Simulation summary

formula; space group; system; method; remark; result
gaseous PH2F; -; name: fluorophosphine; binary-encounter-Bethe (BEB) theory on Hartree-Fock orbitals with an ωB97M-V threshold; not checked against measurements; "total electron-impact ionization cross section at 100 eV 4.70 Å²; total electron-impact ionization cross section at 200 eV 3.84 Å²; total electron-impact ionization cross section at 500 eV 2.32 Å²; total electron-impact ionization cross section at 1000 eV 1.42 Å²"
CH3OH(ads) → CH2OH(ads) + H(ads) on Mo(110) at a PhEt precoverage of 1.7 nm⁻²; -; 1.75 nm² cell, PhEt: ethylbenzene; optB88-vdW//rev-vdW-DF2; "the same calculation in rev-vdW-DF2 missed its lab check on clean surfaces' barriers; the search may have missed a lower arrangement of the layer; the clean surface's cell may differ in width"; energy of the transition state less that on the clean surface, both relative to the gas 0.13 eV
Ge(110) surface with all other sites capped by H; -; band of the bend of GeH bonded to three Ge (4 modes per cell) at the reacting site before the step SiH3* → SiH* + H2(g) (at two bonded surface atoms (Ge-SiH3 and Ge-H)), lateral cell size 1.4 nm²; r2SCAN+rVV10; "not checked against measurements; this method's intensities are noisy on Si and Ge, and weak ones by twofold or more"; infrared intensity (per cell, field normal to the surface) 1.6 km/mol
β-gallium oxide; C2/m; O vacancy, 3-coordinated O site shared by two Ga octahedra, 1×10²⁰ uncharged defects per cm³, orientational average; r2SCAN + T-matrix and Boltzmann transport; "this method missed its lab check; probably a little high, from the phonon mesh; a lower structure may have been missed; this charge state may not be the stable one"; "reduction of the lattice thermal conductivity at 300 K 20 %; added thermal resistivity at 300 K 14 m K/kW"
Ir-Ir contact between fcc (111) faces with interfacial Cl at 3.5 at/nm²; -; bottom-up stacking order, aligned close-packed rows, the two electrodes twinned with respect to each other; RPBE; "the same calculation in r2SCAN missed its lab check; an idealized interface"; work of separation (at the weakest cut) 1.98 J/m²
B19 AuCd; -; lattice constants ordered as b < a < c; PBEsol + Boltzmann transport with electron-phonon scattering; the same calculation in r2SCAN missed its lab check on Hall coefficients for a constant mean free path; "ordinary weak-field Hall coefficient at 295 K (negative if electron-like) (field along a) -0.108 ×10⁻¹⁰ m³/C; ordinary weak-field Hall coefficient at 295 K (negative if electron-like) (field along b) -0.287 ×10⁻¹⁰ m³/C; ordinary weak-field Hall coefficient at 295 K (negative if electron-like) (field along c) 0.064 ×10⁻¹⁰ m³/C; ordinary weak-field Hall coefficient at 295 K (negative if electron-like) (averaged over directions) -0.110 ×10⁻¹⁰ m³/C; phonon-limited Hall mobility at 295 K (from the means over directions) 1.8 cm²/(V s)"
self-trapped holes (peroxide, charge state +2) in amorphous Ga-Zn-O (Ga:Zn = 5:1); -; on atoms within a few Å of an O site at the top of the valence band, originally bonded to Ga at 1.90 Å, Ga at 1.90 Å, Zn at 2.07 Å, Ga at 2.29 Å; HSE06; "a learned potential made the glass; not checked against measurements, and a related check on crystals missed; a single hole may be bound too weakly; one site in one model"; effective correlation energy U -0.73 eV
SiC (silicon carbide); F-43m; sheared along [11-2] on (111), cell otherwise free to relax; r2SCAN; "this method missed its lab check; another distortion may set in much earlier"; "ideal shear strength (first peak of the true stress) 33.1 GPa; ratio of the ideal strength to the shear modulus 0.199"
bare TiN(100); -; "reaction [C4H9S]* + MoOF4 → F* + [C4H9S]MoOF3* at a full inhibitor layer of butanethiol (bound by BuSH → C4H9S* + ½ H2; 5.6 per nm²), 1.78 nm² cell, gas at 10 Pa"; transition-state theory on optB88-vdW//r2SCAN+rVV10; "not checked against measurements; from a constrained structure, not a true saddle; in the adsorbed product the ligand only bridges to the surface; other bonds change too; the reference layer relaxed to a lower form; the top may be a constrained point on the way into the layer; with estimated vibrations"; log10 of the reverse rate constant in s⁻¹ (400 °C) 1.6
Cl/Si(001)-(2×1); -; "reaction Si2H6(g) + Cl* → SiH3* + SiH3Cl(g) (exchange with a surface group; the two bonds swap partners) at a surface Ge atom next to Ge, 2.36 nm² slab cell"; r2SCAN+rVV10; -; length of the new Si-Ge bond in the product 2.39 Å
amorphous SiO2 with 4.1 OH per nm²; -; "Mo(CO)6 adsorbed on a full inhibitor layer of butyl(dimethylamino)dimethylsilane (bound by SiMe2(nBu)(NMe2) + H* → SiC6H15* + C2H7N; 2.1 per nm²), 1.45 nm² cell"; transition-state theory on r2SCAN+rVV10; "not checked against measurements; one patch of a glass that a learned potential made; the slab has a lower form; with estimated vibrations"; log10 of the rate constant of molecular desorption in s⁻¹ (150 °C) 12.2
clean (-111) surface of monoclinic HfO2; -; one impact of a neutral 50 eV Ar atom, incident along the normal, aimed at a point 0.1 Å from the highest atom, which is O, on a line that passes 0.10 Å from O at the top and 1.82 Å from Hf 0.9 Å below the top, slab at 0 K, depths below the host's highest atom, negative above it; r2SCAN molecular dynamics; one trajectory, not a mean; "gain in potential energy (at 0.8 fs) -0.01 eV; gain in potential energy (at 5 fs) 0.16 eV; gain in potential energy (at 9.2 fs) 1.89 eV; gain in potential energy (at 13.6 fs) 11.00 eV; gain in potential energy (at 19.2 fs) 22.08 eV; gain in potential energy (at 20.4 fs) 23.24 eV"